DFT results

Si-O bond breaking by H₃PO₄ (aqueous, SiO_xN_y cluster model Si(OSiH₃)₂(NH₂)-OSiH₃), microsolvated by 3 additional waters, etchant at 1 mol L⁻¹, second alternative to the lowest-energy path found, associative mechanism / ωB97M-V/SMD//B3LYP-D4 (remark: this method missed its lab check) / activation free energy at 25 °C (largest rise from the reactants or any earlier minimum): 58.0 kJ/mol
the aqueous cleavage of the In-As bond of In(OH)2(H2O)-AsH2 (a cluster model of InAs) by acid hydrolysis with H3O⁺, 6 further explicit waters, etchant at 1 mol/L, hydrolysis / r²SCAN-D4/SMD//B3LYP-D4 (remark: this method missed its lab check; the metal has fewer neighbors than in many solids, so may react far more easily than its film; the metal may hold too few waters; ωB97M-V's barriers on metals are below measured ones) / activation free energy at 25 °C (largest rise from the reactants or any earlier minimum): 80.4 kJ/mol / log10 of the Eyring rate constant per bond (s⁻¹) at 25 °C and 1 M etchant: -1.3
Si–N scission in SiCN by F⁻(aq) with NH₄⁺(aq) (cluster model: Si(CH₃)(OH)₂-NHSiH₃), 1 M pre-complexed etchant, +3 explicit H2O, associative route / ωB97M-V/C-PCM//B3LYP-D4 (remark: this method missed its lab check; ωB97M-V's Si-N barriers are far below those from measured etch rates) / activation free energy at 25 °C (largest rise from the reactants or any earlier minimum): 63.4 kJ/mol / decadic logarithm of the Eyring–Polanyi rate per bond in s⁻¹ at 25 °C with the pre-formed etchant complex at 1 mol dm⁻³: 1.7
Ti–N bond scission by HF(aq) in the Ti(OH)₃-NH₂ cluster model of an oxidized Ti nitride surface, plus 3 explicit H2O, etchant conc. 1 M, route beginning with attachment of the incoming group to the metal / LC-ωPBE-D3(BJ)/SMD//B3LYP-D4 (remark: this method missed its lab check; the metal has fewer neighbors than in many solids, so may react far more easily than its film; the metal may hold too few waters; ωB97M-V's barriers on metals are below measured ones) / activation free energy at 25 °C (largest rise from the reactants or any earlier minimum): 32.8 kJ/mol / log10 of the Eyring rate constant per bond (s⁻¹) at 25 °C and 1 M etchant: 7.0